Computed values

compound  symmetry  system  experiment  functional  remark  result
orthorhombic Na₃TaS₂Se₂  Fmm2  -  -  r²SCAN+D3(BJ)  doubtful: it includes the strain energy of another functional's geometry  formation energy -1.28 eV per atom
orthorhombic CaZr₂TeO₈  Cmmm  +3% biaxial strain in the (001) plane, other dimensions held  -  DFT-PBEsol  -  lowest zone-centre optic mode frequency (negative when imaginary) 87.63 cm^-1
tetragonal MgTaCo₂  P4/mmm  -  -  DFT-PBEsol  -  formation energy -0.13 eV per atom
tetragonal CdSn₃Se₄  P4/mmm  -  -  PET-OMat-S (machine-learned potential)  -  shear modulus (VRH average) 22.90 GPa; Hill-averaged Young's modulus 59.41 GPa; elastic modulus C11 77.10 GPa; elastic modulus C12 48.78 GPa; elastic modulus C13 19.06 GPa; elastic modulus C33 111.3 GPa
TaTiVCu  Ama2  -  -  DFT (r2SCAN)  -  atomic volume 14.9 Å³/atom
orthorhombic LuTaO₄  Cmc2₁  -  -  hybrid DFT (HSE06)  -  computed E_gap 5.18 eV
orthorhombic CaCO₃  Imm2  -  CaCO3 (calcite, R-3c): formation enthalpy -1206.9 kJ/mol (298 K)  vdW-DF-C09  -  formation energy -2.50 eV per atom
ZrMoGe2Si2  C2/m  -  -  DFT-PBEsol  -  lowest zone-centre optic mode frequency (negative when imaginary) 151.2 cm^-1; electron-phonon coupling strength λ 0.351; electronic mean free path at T = 300 K 8.530 nm